Simulation summary

Q: What does RPBE ΔSCF on r²SCAN+rVV10 geometries give for a surface Ta atom (bonded to H and 5 N; 0.7 Å below the adsorbate-free surface's top heavy atom) beside intact adsorbed SiHMe3 on clean, distorted cubic TaN(100) surface (coverage 0.65 × 10¹⁴ cm⁻²) (remark: its lab check passed, but had no case like this; the thin slab distorts; the surface is metastable, as it has a lower form; the slab is probably too thin, so it may be 0.4 eV off; at best metastable, as a reacted form is lower)?
A: The XPS chemical shift of Ta 4f7/2 from the substrate component is -0.13 eV.